orthorhombic Al8Cu2Ni2WRu3 (No. 69); PET-OMat-S (machine-learned potential); mean atomic volume: 13.4 A^3/atom
rhombohedral Tl2Pd3Se2 (No. 166); PET-OMAD-S (machine-learned potential); mean atomic volume: 20.2 A^3/atom
W2PtPd3 (Pmm2); r2SCAN; mean atomic volume: 14.9 A^3/atom
monoclinic Sc2Y3 (No. 15); r2SCAN; mean atomic volume: 29.8 A^3/atom
trigonal Al6Cu3Co (No. 156); PBEsol; mean atomic volume: 14.1 A^3/atom
monoclinic Co6IrCu2Ru6 (No. 8); PBEsol (remark: not the ground state); mean atomic volume: 12.1 A^3/atom
Y3Ag2Al (P4/mmm); r2SCAN; mean atomic volume: 23.7 A^3/atom
normal spinel Ga2MnO4; MACE-MPA-0 (machine-learned potential) (remark: not the ground state); mean atomic volume: 11.3 A^3/atom